First-principles data

## ordered In0.5Ga0.5Te in R-3m, substitutional Mg impurity at the In site (Mg_In), 1 out of 7
optB88-vdW results
remark: doubtful: it includes the strain energy of another functional's geometry
ΔE_sub: -0.7 eV

## La3Y in P63/mmc, substitutional Ca impurity at the Y site (Ca_Y), 1 out of 6
DFT (PBE) results
ΔE_sub: 0.1 eV

## ZrCl3 in P63/mcm, substitutional Hf impurity at the Zr site (Hf_Zr), 1 out of 6
DFT-LDA results
remark: doubtful: it includes the strain energy of another functional's geometry
ΔE_sub: 0.2 eV

## hexagonal Laves phase YOs2, substitutional Gd impurity at the Y site (Gd_Y), 1 out of 12
MACE-MPA-0 (machine-learned potential) results
ΔE_sub: 0.1 eV

## zinc-blende HgSe, substitutional As impurity at the Se site (As_Se), 1 out of 16
MACE-MPA-0 (machine-learned potential) results
ΔE_sub: 0.8 eV

## GeSb2Te4 in R3m, Pb substituting for Sb (site 2 of 2), 1 in 8
r2SCAN+rVV10 results
ΔE_sub: -0.6 eV

## β-Ge3N4 in P63/m, S substituting for N (site 2 of 2), 1 in 16
PBE+D3(BJ) results
remark: doubtful: it includes the strain energy of another functional's geometry
ΔE_sub: 2.4 eV

## Si4C3Ge in Pmm2, substitutional Al impurity at the Si site (Al_Si) (next to 2 C), 1 out of 16
PET-MAD-S 1.6 (machine-learned potential) results
ΔE_sub: -0.9 eV

## chalcopyrite CdGeP2 in I-42d, In substituting for Cd, 1 in 8
DFT (PBEsol) results
ΔE_sub: 0.6 eV

## LaY2N3 in P-3m1, substitutional S impurity at the N site (S_N) (next to 3 La and 3 Y), 1 out of 12
WC results
remark: doubtful: it includes the strain energy of another functional's geometry
ΔE_sub: -0.4 eV

## fcc In, substitutional Cd atom (Cd_In), 1 out of 27
PBE+D4 results
remark: doubtful: it includes the strain energy of another functional's geometry
ΔE_sub: 0.1 eV

## Ag9In2Sn in P2/m, substitutional Cu impurity at the Ag site (Cu_Ag) (site 4 of 4), 1 out of 18
DFT (PBEsol) results
ΔE_sub: 0.3 eV

## GaN in P63mc, substitutional Cd impurity at the Ga site (Cd_Ga), biaxial ε_∥ = +4.5% on (0001), doping level 1/18
DFT (PBEsol) results
remark: doubtful: it includes the strain energy of another functional's geometry
ΔE_sub: 3.3 eV

## ordered Sn0.25Si0.75C in P-43m, substitutional Al impurity at the Sn site (Al_Sn), 1 out of 4
r2SCAN meta-GGA results
remark: doubtful: it includes the strain energy of another functional's geometry
ΔE_sub: -1.2 eV

## ferroelectric LiTaO3, substitutional Mn impurity at the Li site (Mn_Li), 1 out of 8
optB88-vdW results
remark: doubtful: it includes the strain energy of another functional's geometry
ΔE_sub: 3.3 eV

## LaCu2 in P6/mmm, substitutional Y impurity at the La site (Y_La), 1 out of 12
DFT (PBEsol) results
ΔE_sub: -0.1 eV

## PtS in P42/mmc, As substituting for S, under -0.75% of biaxial strain in the (001) plane, 1 in 16
SevenNet-0 (machine-learned potential) results
ΔE_sub: 0.4 eV

## WZrSeTe3 in P3m1, Nb substituting for Zr, 1 in 4
PET-MAD-S 1.6 (machine-learned potential) results
remark: doubtful: it includes the strain energy of another functional's geometry
ΔE_sub: 1.3 eV

## LaIrIn5 in P4/mmm, substitutional Ag impurity at the Ir site (Ag_Ir), 1 out of 4
DFT (PBE) results
remark: doubtful: it includes the strain energy of another functional's geometry
ΔE_sub: 0.8 eV

## Ca3NSb in Pm-3m, S substituting for Sb, 1 in 7
SevenNet-l3i5 (machine-learned potential) results
ΔE_sub: -0.4 eV

## Ti4Pt4Ge3Si in Amm2, substitutional Hf impurity at the Ti site (Hf_Ti) (site 2 of 3), 1 out of 8
MACE-MPA-0+D3(BJ) (machine-learned potential) results
ΔE_sub: -0.3 eV

## γ-GaSe in R3m, substitutional As impurity at the Se site (As_Se) (site 2 of 2), 1 out of 14
PET-OMat-S+D3(BJ) (machine-learned potential) results
ΔE_sub: 1.3 eV

## kesterite-type Cu2NiSnSe4, substitutional Al impurity at the Sn site (Al_Sn), 1 out of 4
r2SCAN meta-GGA results
ΔE_sub: -1.2 eV

## Ga3AsSb2 in P3m1, substitutional Mg impurity at the Ga site (Mg_Ga) (next to 3 As and 1 Sb), 1 out of 12
DFT (PBEsol) results
ΔE_sub: -0.1 eV